First-principles data

GGA-PBEsol predicts that Tb16FeP15 [Im-3m] has a volumetric mass density of 7.13 g/cm^3, a formation energy with respect to competing phases of 74 meV atom⁻¹ and an electronic density of states at the Fermi level N(E_F) of 0.21 per eV per atom.

r²SCAN gives InCu5Pt6 [No. 10] a volumetric mass density of 15.71 g/cm^3, a formation energy with respect to competing phases of 19 meV atom⁻¹, a cohesive energy per atom of 4.91 eV per atom and an electronic density of states at the Fermi level N(E_F) of 0.41 per eV per atom.

r2SCAN+rVV10 gives Li3MgPt2 [Fmmm] a volumetric mass density of 8.68 g/cm^3, a formation energy with respect to competing phases of 26 meV atom⁻¹, a cohesive energy per atom of 3.70 eV per atom and an electronic density of states at the Fermi level N(E_F) of 0.27 per eV per atom.

r²SCAN predicts that Ga6Ni5 [No. 164] has a volumetric mass density of 8.46 g/cm^3, a formation energy with respect to competing phases of 35 meV atom⁻¹, a cohesive energy per atom of 4.04 eV per atom and an electronic density of states at the Fermi level N(E_F) of 0.37 per eV per atom.

r²SCAN predicts that In3AlO6 [R-3] has a volumetric mass density of 6.57 g/cm^3, a formation energy with respect to competing phases of 25 meV atom⁻¹ and a cohesive energy per atom of 4.96 eV per atom.

r²SCAN gives ZnCo2Y2 [No. 71] a volumetric mass density of 6.44 g/cm^3, a formation energy with respect to competing phases of 55 meV atom⁻¹, a cohesive energy per atom of 4.01 eV per atom and an electronic density of states at the Fermi level N(E_F) of 0.56 per eV per atom.

r²SCAN predicts that melilite-type MgSr2Si2O7 has a volumetric mass density of 3.68 g/cm^3, a formation energy with respect to competing phases of -18 meV atom⁻¹ and a cohesive energy per atom of 6.12 eV per atom.

r²SCAN predicts that K2AuBi [Cmcm] has a volumetric mass density of 5.66 g/cm^3, a formation energy with respect to competing phases of -29 meV atom⁻¹ and a cohesive energy per atom of 2.38 eV per atom.

r2SCAN+U+rVV10 gives Ni3CuO4 [No. 65] a volumetric mass density of 6.86 g/cm^3 and a formation energy with respect to competing phases of 44 meV atom⁻¹.

r²SCAN gives Ga3Sc5 [No. 193] a volumetric mass density of 4.29 g/cm^3 and a cohesive energy per atom of 4.17 eV per atom.

r2SCAN+rVV10 predicts that Ru4Fe2Y3 [No. 2] has a volumetric mass density of 8.39 g/cm^3, a formation energy with respect to competing phases of 0 meV atom⁻¹, a cohesive energy per atom of 5.76 eV per atom and an electronic density of states at the Fermi level N(E_F) of 0.82 per eV per atom.

r2SCAN0 predicts that VSc8Si7O28 [No. 8] has a volumetric mass density of 3.47 g/cm^3 and a formation energy with respect to competing phases of 8 meV atom⁻¹.

r²SCAN predicts that Ba3K2Br8 [No. 5] (no spin) has a volumetric mass density of 3.94 g/cm^3 and a cohesive energy per atom of 3.75 eV per atom.

optB86b-vdW gives PdTa2S6 [No. 12] a volumetric mass density of 6.30 g/cm^3, a formation energy with respect to competing phases of -23 meV atom⁻¹ and an electronic density of states at the Fermi level N(E_F) of 0.14 per eV per atom.

r2SCANh gives AlSc7Au8S16 [No. 166] (no spin) a volumetric mass density of 5.65 g/cm^3.

r2SCAN+rVV10 predicts that CsCdBr3 [P63/mmc] has a volumetric mass density of 4.79 g/cm^3, a formation energy with respect to competing phases of -19 meV atom⁻¹ and a cohesive energy per atom of 2.81 eV per atom. When it is measured, the density is 4.77 g/cm³ (hexagonal).

r²SCAN predicts that Sr17ScCu18P18 [P-3m1] has a volumetric mass density of 4.88 g/cm^3, a formation energy with respect to competing phases of 28 meV atom⁻¹, a cohesive energy per atom of 4.01 eV per atom and an electronic density of states at the Fermi level N(E_F) of 0.18 per eV per atom.

r²SCAN gives Ga5ZnIr6 [No. 71] a volumetric mass density of 15.78 g/cm^3, a formation energy with respect to competing phases of -4 meV atom⁻¹, a cohesive energy per atom of 5.32 eV per atom and an electronic density of states at the Fermi level N(E_F) of 0.15 per eV per atom.

r²SCAN gives Ba7Ir6O19 [C2/m] a volumetric mass density of 8.65 g/cm^3, a formation energy with respect to competing phases of 1 meV atom⁻¹ and a cohesive energy per atom of 5.37 eV per atom.

r²SCAN predicts that Zn3Ag2Ca [No. 65] has a volumetric mass density of 6.75 g/cm^3, a cohesive energy per atom of 2.27 eV per atom and an electronic density of states at the Fermi level N(E_F) of 0.437 per eV per atom.

r²SCAN predicts that Hf2Sm2O7 [No. 227] has a volumetric mass density of 8.63 g/cm^3 and a formation energy with respect to competing phases of -37 meV atom⁻¹.

r²SCAN gives Sc5S7 [P-1] a volumetric mass density of 3.02 g/cm^3, a formation energy with respect to competing phases of 10 meV atom⁻¹, a cohesive energy per atom of 5.60 eV per atom and an electronic density of states at the Fermi level N(E_F) of 0.26 per eV per atom.

r2SCAN+U gives Ni8Zn7LiO16 [No. 166] a volumetric mass density of 6.63 g/cm^3, a formation energy with respect to competing phases of 59 meV atom⁻¹ and an electronic density of states at the Fermi level N(E_F) of 0.29 per eV per atom.

HSE predicts that NdSbO4 [No. 15] has a volumetric mass density of 6.86 g/cm^3 and a formation energy with respect to competing phases of 40 meV atom⁻¹.